Calculated properties

Within DD-RSH-CAM with spin-orbit coupling, Ge1 Mg2 P4 Sn1 (I-4) is found to have a theoretical bandgap energy of 2.40 eV.